As measured, unstrained ZnTe (zincblende, F-43m) has a band gap of 2.3 eV. When zinc-blende ZnTe (-1.2% [110] uniaxial strain) is calculated with HSE06, the computed minimum vertical band gap is 2.204 eV. When Re3 S6 Te2 W1 (P3m1) is calculated with r²SCAN+rVV10, the net magnetization is 0.13 μB per atom.